Computed values

- Σ3 (77-5)/(-1 -1 11)[1-10] asymmetric tilt grain boundary in fcc Ir: PBEsol + spin-orbit coupling + Landauer transport (remark: the same calculation in r2SCAN missed its lab check; may not be converged) specific resistance 0.519 fΩ m², mean electron reflection probability (incident from the (77-5) grain) 48.2 %, mean electron reflection probability (incident from the (-1 -1 11) grain) 50.7 %, Landauer conductance per area 0.9525 ×10¹⁵ S/m²
- Σ57 (227)[1-10] symmetric tilt grain boundary in fcc Rh: r2SCAN + Landauer transport (remark: this method missed its lab check; may include another fault beside the boundary) specific resistance 0.326 fΩ m², mean electron reflection probability 43.6 %, Landauer conductance per area 1.337 ×10¹⁵ S/m²